Simulation summary

Sc3HfTi2N6 [C2/m, No. 12] by r2SCAN => nearest neighbours (Ti–N) 2.16 Å, nearest neighbours (Hf–N) 2.19 Å, nearest neighbours (Sc–N) 2.21 Å
Sr2BiFeO6 [Fm-3m, No. 225] by r2SCAN+U => volume 13.3 Å³ per atom
Sc2AsSe [R-3m] by r2SCAN => width of hyperbolic range 0.00 eV, mean interband ε2 from 800 to 2500 nm 3.5
UGa3 [Pm-3m, No. 221] by r2SCAN => shear modulus 64.3 GPa, Young's modulus 157 GPa, Poisson ratio 0.22, density 9.63 g/cm³, hydrostatic bulk modulus 92.5 GPa, universal anisotropy index 0.08 [experiment: density = 9.686 g/cm³ (Cu3Au type, X-ray density), bulk modulus = 99 GPa (AuCu3 type)]
La3Ce2UN6 [C2/m, No. 12] by r2SCAN => net moment 0.00 μB per atom
Y6Ge2PTe3 [C2/m, No. 12] by r2SCAN+rVV10 => states at the Fermi level per eV per atom of its element (Y 4d) 0.32, states at the Fermi level per eV per atom of its element (Ge 4s) 0.001, states at the Fermi level per eV per atom of its element (Ge 4p) 0.077, states at the Fermi level per eV per atom of its element (P 3p) 0.036, states at the Fermi level per eV per atom of its element (Te 5s) 0.001, states at the Fermi level per eV per atom of its element (Te 5p) 0.048
K2MgH2F2 [I4/mmm, No. 139] by r2SCAN => energy above hull 22 meV/atom, cohesive energy 3.26 eV/atom, density 2.32 g/cm³
NaVSe2 [R-3m, No. 166] by r2SCAN => quadrupole coupling size (V) 7.75 MHz, highest NQR line (V) 1.65 MHz, field gradient Vzz (Se) -4.54 ×10²¹ V/m², field gradient's asymmetry (Se) 0.26
Ag6Al [C2/m, No. 12] by r2SCAN => permittivity at 633 nm (ε1) -18, permittivity at 633 nm (ε2) 3.6
CuFeAlO4 [C2221, No. 20] by r2SCAN+U => net moment 0.00 μB per atom
ZnCrO(PO4) [C2/c] by r2SCAN+U shifted to the HSE06 gap => refractive index at 589 nm (perpendicular to the bc plane) 1.76, refractive index at 589 nm (along b) 1.85, refractive index at 589 nm (along c) 1.90
Sc2PdZn [Fm-3m, No. 225] by r2SCAN => mean Bader charge (Sc) 1.54 e, mean Bader charge (Pd) -1.96 e, mean Bader charge (Zn) -1.12 e